Fe3Co4Pd intermetallic (Pm) by PET-OMat-S (machine-learned potential) (remark: without LO-TO splitting) => top optical phonon 297 cm⁻¹
YRu2Cu3 intermetallic (P6/mmm) by PBEsol (remark: without LO-TO splitting) => top optical phonon 305 cm⁻¹
RbK4CuAs2 (rubidium potassium copper arsenide) (R-3m) by PBEsol (remark: without LO-TO splitting) => top optical phonon 270 cm⁻¹
Y3Co2Sn4 intermetallic (P-6) by PET-OMat-S (machine-learned potential) (remark: without LO-TO splitting) => top optical phonon 191 cm⁻¹
CaScPd2As2 (calcium scandium palladium arsenide) (P-3m1) by PET-OMat-S (machine-learned potential) (remark: without LO-TO splitting) => top optical phonon 232 cm⁻¹
Mn4Co3Ni intermetallic (I4/mmm) by MACE-MPA-0 (machine-learned potential) (remark: without LO-TO splitting) => top optical phonon 272 cm⁻¹
YInTi2O7 (yttrium indium titanium oxide) (Imma) by PET-OMat-S (machine-learned potential) (remark: without LO-TO splitting) => top optical phonon 774 cm⁻¹
UNiBi2 intermetallic (P4/nmm) by PBEsol (remark: not the ground state; without LO-TO splitting) => top optical phonon 154 cm⁻¹
InAl3BP5 (R3m) by GFN1-xTB (tight binding) (remark: without LO-TO splitting) => top optical phonon 640 cm⁻¹
HfCrAu6 intermetallic (P4/mmm) by MACE-MPA-0 (machine-learned potential) (remark: not the ground state; without LO-TO splitting) => top optical phonon 162 cm⁻¹
Cr2ZnN (chromium zinc nitride) (P63/mmc) by PET-OMat-S (machine-learned potential) (remark: doubtful: it relaxed to a cell whose proportions differ from the given one's by over 8%; without LO-TO splitting) => top optical phonon 575 cm⁻¹
B2NSb, 2D form, strained +1.5% along both in-plane axes by PBEsol (remark: without LO-TO splitting) => top optical phonon 1096 cm⁻¹